{"formula": "hexagonal La2Ru3Al", "sg": "P63/mmc", "xc": "r2SCAN + spin-orbit coupling", "orbital moments (spins along c, Ru) [μB]": 0.058, "orbital moments (spins along c, Al) [μB]": -0.001, "orbital moments (spins along a, La) [μB]": -0.010, "orbital moments (spins along a, Ru) [μB]": 0.058, "orbital moments (spins along a, Al) [μB]": -0.004}
{"formula": "monoclinic TlCrAsO6", "sg": "C2", "xc": "r2SCAN + spin-orbit coupling", "orbital moments (spins along [0.56 0 1], Cr) [μB]": -0.031}
{"formula": "rhombohedral GdScO2", "sg": "R-3m", "xc": "r2SCAN + spin-orbit coupling", "orbital moments (spins along c, Gd) [μB]": 0.019, "orbital moments (spins along a, Gd) [μB]": 0.011}
{"formula": "LaFeSiN", "sg": "P4/nmm", "xc": "r2SCAN + spin-orbit coupling", "orbital moments (spins along c, Fe) [μB]": 0.061, "orbital moments (spins along c, Si) [μB]": -0.003, "orbital moments (spins along a, Fe) [μB]": 0.048, "orbital moments (spins along a, Si) [μB]": -0.001}
{"formula": "Pd2NiGa", "sg": "Fmmm", "xc": "r2SCAN + spin-orbit coupling", "orbital moments (spins along c, Ni) [μB]": 0.070}
{"formula": "monoclinic Sc8CoAg2", "sg": "C2/m", "xc": "r2SCAN + spin-orbit coupling", "orbital moments (spins along [0.08 0 1], Co) [μB]": 0.047}
{"formula": "orthorhombic ScFeGe", "sg": "Pnma", "xc": "r2SCAN + spin-orbit coupling", "orbital moments (spins along b, Fe) [μB]": 0.063, "orbital moments (spins along a, Fe) [μB]": 0.062}
{"formula": "tetragonal CoPt12In3", "sg": "P4/mmm", "xc": "r2SCAN + spin-orbit coupling", "orbital moments (spins along c, Co) [μB]": 0.055, "orbital moments (spins along [110], Co) [μB]": 0.048}
{"formula": "tetragonal MoPt9Zn2", "sg": "P4/mmm", "xc": "r2SCAN + spin-orbit coupling", "orbital moments (spins along c, Mo) [μB]": 0.028, "orbital moments (spins along a, Mo) [μB]": 0.022}
{"formula": "monoclinic KCuVCl5", "sg": "C2/c", "xc": "r2SCAN + spin-orbit coupling", "orbital moments (spins along [1 0 0.61], Cu) [μB]": 0.024, "orbital moments (spins along [1 0 0.61], V) [μB]": -0.035}
{"formula": "orthorhombic MnInCrSe3", "sg": "Cmcm", "xc": "r2SCAN + spin-orbit coupling", "orbital moments (spins along a, Mn) [μB]": 0.022, "orbital moments (spins along a, Cr) [μB]": -0.002, "orbital moments (spins along b, Mn) [μB]": 0.020, "orbital moments (spins along b, Cr) [μB]": 0.001}
{"formula": "tetragonal NiRh2Ir", "sg": "I4/mmm", "xc": "r2SCAN + spin-orbit coupling", "orbital moments (spins along [0 1 0.31], Ni) [μB]": 0.029, "orbital moments (spins along [0 1 0.31], Rh) [μB]": 0.008, "orbital moments (spins along a, Ni) [μB]": 0.028}
{"formula": "orthorhombic V(CN2)F", "sg": "Cmcm", "xc": "r2SCAN + spin-orbit coupling", "orbital moments (spins along [1 0.01 0], V) [μB]": -0.044, "orbital moments (spins along [−0.13 1 0], V) [μB]": -0.024}
{"formula": "Rb3NaMn2Br8", "sg": "P-3m1", "xc": "r2SCAN + spin-orbit coupling", "orbital moments (spins along [−0.02 −0.03 1], Mn) [μB]": 0.009, "orbital moments (spins along a, Mn) [μB]": 0.015}
{"formula": "FeCo3Pt", "sg": "P21/m", "xc": "r2SCAN + spin-orbit coupling", "orbital moments (spins along [−0.71 0 1], Fe) [μB]": 0.066, "orbital moments (spins along [−0.71 0 1], Pt) [μB]": 0.097, "orbital moments (spins along b, Fe) [μB]": 0.068, "orbital moments (spins along b, Pt) [μB]": 0.094}
{"formula": "FeRu", "sg": "P4/mmm", "xc": "r2SCAN + spin-orbit coupling", "orbital moments (spins along c, Fe) [μB]": 0.064, "orbital moments (spins along c, Ru) [μB]": 0.020, "orbital moments (spins along [1 −1 0], Fe) [μB]": 0.060, "orbital moments (spins along [1 −1 0], Ru) [μB]": 0.006}